Simulation summary

Crystal & Space group & Functional & Result \\
\hline
tetragonal Sc$_{5}$Mg$_{2}$Ir$_{2}$Pd & No. 127 & DFT-r2SCAN & free-carrier plasma energy without interband screening 2.63 eV; minimum unscreened plasma energy over polarizations 2.00 eV; energy of the lowest plasmon mode 12.26 eV; LSPR quality factor −ε′/ε″ (λ = 633 nm) 0.33; percentage of solar radiation absorbed by an opaque slab 42 %; fraction of daylight transmitted by a 10-nm-thick film 32 % \\
Sc3CuSi2 & Pnma & DFT-r2SCAN & free-carrier plasma energy without interband screening 1.85 eV; minimum unscreened plasma energy over polarizations 1.73 eV; energy of the lowest plasmon mode 15.29 eV; LSPR quality factor −ε′/ε″ (λ = 633 nm) 0.01; percentage of solar radiation absorbed by an opaque slab 48 %; fraction of daylight transmitted by a 10-nm-thick film 28 % \\
cubic ScRh$_{2}$Sb & No. 225 & DFT-r2SCAN & free-carrier plasma energy without interband screening 4.27 eV; energy of the lowest plasmon mode 15.68 eV; percentage of solar radiation absorbed by an opaque slab 54 %; fraction of daylight transmitted by a 10-nm-thick film 33 %; average interband dielectric loss factor ε″ over the 800–2500 nm band 11 \\
monoclinic Ta$_{2}$PtSe$_{4}$S$_{2}$ & No. 12 & r²SCAN+rVV10 & free-carrier plasma energy without interband screening 2.26 eV; minimum unscreened plasma energy over polarizations 0.19 eV; energy of the lowest plasmon mode 21.37 eV; percentage of solar radiation absorbed by an opaque slab 65 %; fraction of daylight transmitted by a 10-nm-thick film 47 %; hyperbolic spectral bandwidth Δ(ħω) 0.71 eV \\
hexagonal Hf$_{4}$C$_{2}$BiS & No. 187 & DFT-r2SCAN & free-carrier plasma energy without interband screening 4.56 eV; minimum unscreened plasma energy over polarizations 2.63 eV; energy of the lowest plasmon mode 19.83 eV; LSPR quality factor −ε′/ε″ (λ = 633 nm) 0.22; percentage of solar radiation absorbed by an opaque slab 42 %; fraction of daylight transmitted by a 10-nm-thick film 29 % \\
cubic YCuZnAl & No. 216 & DFT-r2SCAN & free-carrier plasma energy without interband screening 5.95 eV; energy of the lowest plasmon mode 14.28 eV; interband absorption onset energy 0.50 eV; percentage of solar radiation absorbed by an opaque slab 43 %; fraction of daylight transmitted by a 10-nm-thick film 17 %; average interband dielectric loss factor ε″ over the 800–2500 nm band 7.2 \\
rhombohedral Sc$_{2}$AsSe & No. 166 & DFT-r2SCAN & free-carrier plasma energy without interband screening 4.55 eV; minimum unscreened plasma energy over polarizations 4.11 eV; energy of the lowest plasmon mode 1.41 eV; spectral width of the transmission window above the plasmon 0.00 eV; percentage of solar radiation absorbed by an opaque slab 59 %; fraction of daylight transmitted by a 10-nm-thick film 53 % \\
tetragonal CaNiCuSi$_{2}$ & No. 119 & DFT-r2SCAN & free-carrier plasma energy without interband screening 5.62 eV; minimum unscreened plasma energy over polarizations 5.42 eV; energy of the lowest plasmon mode 15.78 eV; LSPR quality factor −ε′/ε″ (λ = 633 nm) 0.39; percentage of solar radiation absorbed by an opaque slab 40 %; fraction of daylight transmitted by a 10-nm-thick film 48 % \\
orthorhombic LaNiZn$_{2}$Al & No. 44 & DFT-r2SCAN & free-carrier plasma energy without interband screening 5.02 eV; minimum unscreened plasma energy over polarizations 3.98 eV; energy of the lowest plasmon mode 13.16 eV; LSPR quality factor −ε′/ε″ (λ = 633 nm) 0.32; percentage of solar radiation absorbed by an opaque slab 34 %; fraction of daylight transmitted by a 10-nm-thick film 29 % \\
tetragonal SrMo$_{2}$Si$_{2}$C & No. 123 & DFT-r2SCAN & free-carrier plasma energy without interband screening 3.60 eV; minimum unscreened plasma energy over polarizations 2.41 eV; energy of the lowest plasmon mode 17.11 eV; percentage of solar radiation absorbed by an opaque slab 47 %; fraction of daylight transmitted by a 10-nm-thick film 22 %; hyperbolic spectral bandwidth Δ(ħω) 0.00 eV \\
Sr2Pd3Zn & P63/mmc & DFT-r2SCAN & free-carrier plasma energy without interband screening 3.38 eV; minimum unscreened plasma energy over polarizations 3.29 eV; energy of the lowest plasmon mode 7.59 eV; LSPR quality factor −ε′/ε″ (λ = 633 nm) 0.23; percentage of solar radiation absorbed by an opaque slab 42 %; fraction of daylight transmitted by a 10-nm-thick film 32 % \\
tetragonal CaAu$_{2}$Ge$_{2}$ & No. 139 & DFT-r2SCAN & free-carrier plasma energy without interband screening 5.85 eV; minimum unscreened plasma energy over polarizations 5.22 eV; energy of the lowest plasmon mode 13.81 eV; percentage of solar radiation absorbed by an opaque slab 43 %; fraction of daylight transmitted by a 10-nm-thick film 33 %; hyperbolic spectral bandwidth Δ(ħω) 0.00 eV \\